Calculations on F⁻-mediated splitting of Si(GeH3)2F-GeH3 (SiGe model cluster) at its Si–Ge bond under aqueous conditions (3 added explicit waters, c(etchant) = 1 mol/L, along the associative path) with PBE0-D3(BJ)/SMD//B3LYP-D4 (remark: this method missed its lab check) yield a complexation free energy at 25 °C (reactant complex minus separated reactants) of 38.0 kJ/mol, a free-energy difference at 25 °C (first intermediate, an adduct, minus separated reactants) of 18.9 kJ/mol, a ΔG_TS2 relative to the free reactants (Si-Ge breaking, T = 25 °C) of 54.7 kJ/mol, a ΔG(IM2) relative to isolated reactants (bond cleaved, new group on central atom, T = 25 °C) of 59.5 kJ/mol, a free energy of the third intermediate, with the bond cleaved and a new group attached to the centre, with respect to the isolated reactants at 25 °C of 59.0 kJ/mol and a G(TS4) − G(separated reactants) for H transfer at 25 °C of 62.7 kJ/mol.
Calculations on NO-covered Al-terminated θ-CuAl2(001) (lateral cell area: 1.46 nm²) with RPBE//rev-vdW-DF2 (remark: not checked against measurements; lies above a mixture of thinner and denser layers in rev-vdW-DF2) yield an integral adsorption energy per adsorbate at 2.7 nm⁻² (negative if bound) of -2.62 eV.
Calculations on the gas-phase dissociation AlCl2(OMe)⁻ → AlCl(OMe) + Cl⁻ with ωB97M-V//ωB97X-D3(BJ) (remark: not checked against measurements) yield a D(0 K) of 2.33 eV.
Calculations on gaseous CuO (name: copper monoxide) with r²SCAN-D4//ωB97X-D3(BJ) yield an adiabatic ionisation potential (AIP) of 9.33 eV.
Calculations on a complex of a Si-site vacancy and a H interstitial in low quartz (silicon(IV) oxide) (charge state 0, total spin 1/2, approximate point group C1) with DD-PBE0 on HSE06 geometries yield a total spin-up minus spin-down population of the H atoms of 0.00 electrons, a total spin-up minus spin-down population of the O atoms of 1.00 electrons and a total spin-up minus spin-down population of the Si atoms of 0.00 electrons.
Calculations on the reaction HCl(g) → Cl(surface) + 1/2 H2(g) on initially bare β-Si3N4(10-10) surface at an adsorbed Cl coverage of 4.5 nm⁻² (A = 1.32 nm² per surface cell) with rev-vdW-DF2//r²SCAN+rVV10 (remark: not checked against measurements; a rebuilt layer, which a real surface needn't reach) yield an avg. reaction energy, zero to current coverage of -1.63 eV.
With optB88-vdW//r²SCAN+rVV10, we obtain for the reaction O-H* + SiHCl3 → O-SiCl3* + H2 on a-Al2O3 with an OH site density of 7.2 sites/nm² (slab cell with a surface area of 1.11 nm²) (remark: r2SCAN+rVV10 missed its lab check on barriers; a higher saddle may lie on the way; includes a surface proton's move; one patch of a glass that a learned potential made; other bonds change too; the slab has a lower form) a barrier height measured from the adsorbed state of 0.69 eV.
With a collision-limit estimate on PBE0-D3(BJ), we obtain for the gas-phase reaction HfF4(PH3) → HfF4 + PH3 (remark: not checked against measurements) a log10 of the upper limit to the high-pressure-limit rate constant (s⁻¹) at 200 °C of 12.0 and a log10 of the upper limit to the high-pressure-limit rate constant (s⁻¹) at 300 °C of 12.8.
Calculations on an added La atom in a-Al2O3 (εF = Eg/2, referenced to the VBM) with PBEsol on r²SCAN geometries (remark: not checked against measurements; a learned potential made the glass) yield a most stable charge state of 3 e.
Calculations on B on Ga's site next to a vacancy of Ga in wurtzite GaN (space group P63mc) (net spin 1 μB at charge +2 and 0 μB at charge +1, in a metastable form at charge +1) with DD-r²SCAN + one-dimensional multiphonon theory with HSE06 coupling (remark: the same atoms are lower as another defect; the spin is unsure; may be a broken-symmetry spin state; such values missed their lab check badly, and real capture can be far faster) yield a hole capture cross-section σp at 300 K via direct multiphonon emission, defect charge q = +1 before capture of 4.5e-18 cm².
With HSE06, we obtain for P on O's site in MgO (space group Fm-3m) (net spin 1 μB at charge +4 and 0 μB at charge +3) (remark: it has rearranged away from the named sites; one charge is never the lowest (negative U); an unsure charge correction) a (4+/3+) CTL above the VBM of 1.24 eV and a (4+/3+) CTL below the CBM of 5.30 eV.
With r²SCAN+rVV10, we obtain for a C atom (bonded to 3 H and C; one of 2 alike) of intact adsorbed acetylacetone (enol) on bare (001) surface of monoclinic HfO2 (surface concentration Γ = 0.95 nm⁻²) (remark: the surface is metastable, as it has a lower form; at best metastable, as a reacted form is lower; a bond of the surface opens) a C–H bond length of 1.09 Å, a bond distance R(C–C) of 1.51 Å and a Δz above the uppermost heavy atom of the adsorbate-free surface of 2.4 Å.
Calculations on Zr on Cu's site at the extrinsic stacking fault on (111) in copper (Cu) (space group Fm-3m) with PBEsol on r²SCAN geometries (remark: not checked against measurements) yield an E_seg at the site nearest the fault plane, negative for binding of -0.056 eV.
Calculations on Al2Sn2Sr3 (space group Immm) (r2SCAN-relaxed structure, a < b < c) with r²SCAN + SOC yield a ballistic conductance per unit area across the (111) plane of 0.202 ×10¹⁵ S/m².
With scalar-relativistic r²SCAN, we obtain for an isolated neutral Te–I atom pair (projectile: Te, target: I at rest, energy: lab frame, scattering: classical, potential: repulsive part, state: lowest found) (remark: not checked against measurements) a cross-section for nuclear stopping at an energy of 201 eV of 616 eV Å², a cross-section for nuclear stopping at an energy of 602 eV of 1160 eV Å², a cross-section for nuclear stopping at an energy of 2005 eV of 2170 eV Å² and a cross-section for nuclear stopping at an energy of 6016 eV of 3450 eV Å².
With LAK on r²SCAN geometries, we obtain for a Ga atom (bonded to 4 O; 3.53 Å from the defect) at an O vacancy holding one H (charge +1; as H on metal; the missing O was bonded to 1 In and 2 Ga; nearest metals Ga at 1.9 Å, In at 2.5 Å, Ga at 2.9 Å, Ga at 2.9 Å and Ga at 3.3 Å) in amorphous multicomponent oxide with In, Ga and Zn cations in a mole ratio of 1:4:1 (remark: such values missed their lab check; a learned potential made the glass) a C_Q(⁷¹Ga) of 21.2 MHz.
With RPBE//rev-vdW-DF2, we obtain for the reaction PF3* → PF2* + F* on Al-terminated RuAl(100) (remark: an adsorbate has partly split; the saddle has no imaginary mode on a rigid slab) an activation barrier relative to the adsorbed reactant of 0.01 eV.
Calculations on the gas-phase dissociative ionization e⁻ + TaCl4(dmp) → TaCl4⁺ + dmp + 2 e⁻ (dmp: 3-dimethylaminopropyl) with PBE0-D3(BJ)//ωB97X-D3(BJ) (remark: not checked against measurements) yield a thermodynamic threshold (T = 0 K) of 10.25 eV.
Calculations on a shorted capacitor of polar (Pca21) Hf0.5Zr0.5O2 (001) between W(110) electrodes (8 cation planes thick, ordered alloy, bcc W strained to fit the film, abrupt single-domain model, polarization counted from cubic fluorite, with 1 O added for each outermost cation at its top interface, polarized away from the top interface, planes counted from the interface that the polarization points away from) with r²SCAN+rVV10 (remark: not checked against measurements) yield an average cation charge from Bader analysis in cation layer 7 of 2.66 e and an average cation charge from Bader analysis in cation layer 8 of 2.30 e.
Calculations on an O atom (bonded to 1 In, 1 Ga and 1 Zn at 1.84 to 2.25 Å) in amorphous multicomponent oxide with In, Ga and Zn cations in a mole ratio of 3:1:2 (defect-free, melt-quenched sample 5) with LAK on r²SCAN geometries (remark: such values missed their lab check; a learned potential made the glass; the sign means little, as η is near 1) yield a NQCC C_Q for ¹⁷O of -3.33 MHz.
Calculations on N at the Ir(111)/TiN(001) coincidence interface (A = 1.02 nm² per solute, coincidence lattice of 16:11 surface meshes, azimuthal rotation 4.3°, TiN strained by 3.6% and 0.3%) with PBEsol (remark: not checked against measurements; an idealized interface, with no sites tried inside the TiN) yield a solute trapping energy at the most stable trap site relative to an interstitial site in bulk Ir, negative if trapped of -2.23 eV.
Calculations on As in place of one Rh atom 4.3 Å below the Rh(111) surface with r²SCAN+rVV10 on rescaled rev-vdW-DF2 geometries (remark: the same calculation in rev-vdW-DF2 missed its lab check on pure metals; the slab may have a lower magnetic state) yield a ΔE_sub (As from AsH3(g) − 3/2 H2(g), Rh to Rh(s)) of -0.66 eV.
Calculations on Ti on Zr's site in monoclinic ZrO2 (space group P21/c) (charge +2, spin 1, about C1 symmetry, nucleus: Zr with 7 O at 2.02 to 2.33 Å, 2.33 Å from the atom with the most spin) with r²SCAN on HSE06 geometries (remark: not checked against measurements; a lower, rearranged state exists) yield a ⁹¹Zr quadrupole coupling constant CQ of 28.4 MHz.
With harmonic transition-state theory on r²SCAN+rVV10//rev-vdW-DF2, we obtain for the reaction Ti(CH3CH(CH3)O)2(NH)* + H* → Ti(CH3CH(CH3)O)(NH)* + CH3CH(CH3)OH* on N/Ti-terminated TiN(100) (remark: the same calculation in rev-vdW-DF2 missed its lab check on barriers; the saddle is only one stage's, and another may be higher; DFT didn't follow the whole path) a log10 of the forward rate constant in site⁻¹ s⁻¹ at 200 °C and unit coverages of -7.1, a log10 of the forward rate constant in site⁻¹ s⁻¹ at 300 °C and unit coverages of -3.7 and a log10 of the forward rate constant in site⁻¹ s⁻¹ at 400 °C and unit coverages of -1.3.
Calculations on an isolated neutral Be–Na atom pair (lowest-lying state found, rV(r)/(Z_1Z_2) in atomic units) with scalar-relativistic r²SCAN (remark: not checked against measurements) yield a Coulomb screening function at an internuclear distance of 2 Å of 0.00283, a Coulomb screening function at an internuclear distance of 2.2 Å of 0.000689, a Coulomb screening function at an internuclear distance of 2.4 Å of -0.000720 and a Coulomb screening function at an internuclear distance of 2.6 Å of -0.00156.
With HSE06 on r²SCAN geometries, we obtain for a Zn atom (bonded to 4 O; 3.46 Å from the defect) at an O vacancy (charge +2; the missing O was bonded to 1 In and 2 Ga; nearest metals Ga at 1.9 Å, Ga at 2.2 Å, In at 2.7 Å, Ga at 3.2 Å and Zn at 3.5 Å) in low-density a-InGaZnO4 model with ρ = 5.24 g·cm⁻³ (remark: such values missed their lab check; a learned potential made the glass) a C_Q (e²qQ/h) of ⁶⁷Zn of 22.9 MHz.
Calculations on the elementary step NH3* → NH2* + H* on the Ru/Si-terminated (110) surface of RuSi in the CsCl structure type with rev-vdW-DF2 yield a TS N···H distance (bond cleavage) of 1.50 Å, an absolute value of the transition-state imaginary frequency, frozen slab of 1157 cm-1, a Bader charge on the adsorbate in the transition state (net) of -0.45 e and a ΔE_ZPE‡ for the forward reaction of -0.23 eV.
Calculations on the gas-phase reaction AlEt2Cl + HF → AlEtFCl + C2H6 with transition-state theory on ωB97M-V//PBE0-D3(BJ) (remark: not checked against measurements; the reactants first form a complex; the barrier from the reactants' complex may be much higher) yield a log10 of the pseudo-first-order rate constant in s⁻¹ at 100 Pa of co-reactant and 200 °C of 4.9, a log10 of the pseudo-first-order rate constant in s⁻¹ at 100 Pa of co-reactant and 300 °C of 4.5 and a log10 of the pseudo-first-order rate constant in s⁻¹ at 100 Pa of co-reactant and 400 °C of 4.3.
With r²SCAN+rVV10, we obtain for pseudomorphic Re on V(100) (remark: this method missed its lab check on wetting; the slab's magnetism may be an artefact) an energy per atom to add ML 1, referenced to strain-free bulk metal (negative if wetting) of 0.14 eV, a differential formation energy per atom of monolayer 2 (reference: unstrained bulk metal) of 0.00 eV, a differential formation energy per atom of monolayer 3 (reference: unstrained bulk metal) of 0.17 eV, a γ(1 ML/substrate) − γ(bare substrate), with μ_metal = E_bulk of 0.26 J m-2, a −E_ads per atom for the first monolayer, relative to free atoms (positive = bound) of 7.82 eV and an energy per atom to bury the first monolayer beneath the top substrate layer of -0.97 eV.
Calculations on La on a lattice site in carbon (C) (space group Fd-3m) with r²SCAN with HSE06 band edges (remark: not converged with the cell's size; less sure for a partly filled d or f shell; a charge may not be stable; an unsure finite-size correction; the host's gap may be too narrow; this method missed its lab check) yield a (2+/1+) CTL above the VBM of 0.19 eV and a (2+/1+) CTL below the CBM of 5.11 eV.
Calculations on the reaction Hf(OtBu)4 → C16H35HfO4* + H* (by C-H scission; Hf(OtBu)4 = tetrakis(tert-butoxo)hafnium) at a full inhibitor layer of acetylacetone (enol) (bound by Hacac → C5H7O2* + ½ H2; 2.7 per nm²) on clean W(110) (A = 1.48 nm², P = 10 Pa) with transition-state theory on optB88-vdW//r²SCAN+rVV10 (remark: not checked against measurements; with estimated vibrations) yield an Arrhenius activation energy Ea with the adsorbed state as initial state, T = 250 °C of 2.56 eV, a decadic logarithm of the rate coefficient in s⁻¹ for reaction out of the adsorbed state at 250 °C of -14.9, a log10 of the back-reaction rate constant in s⁻¹ at 250 °C of 12.3 and a log10 of the reaction probability at 250 °C of -26.0.
Calculations on the dissociative attachment of a free electron to MnH(CO)3 (gas phase, products Mn(CO)3⁻ and H) with B2GP-PLYP-D3(BJ)//ωB97X-D3(BJ) (remark: not checked against measurements; a ground state's spin is unsure; spin-contaminated) yield a thermodynamic threshold (T = 0 K) of 2.02 eV.